[r²SCANh] Ag24NbP7Se32 in Cm: formation energy per atom = -0.23 eV per atom
[r²SCAN+U+rVV10] α-MoMnO₄ in C2/m: formation energy per atom = -2.02 eV per atom; vs measured: formation enthalpy -290.7 kcal/mol (298 K)
[r2SCAN] YAlC in P4/nmm: formation energy per atom = -0.43 eV per atom
[r2SCAN] Ni₃Cu₂Li₅O₁₀ in P1̄: formation energy per atom = -1.43 eV per atom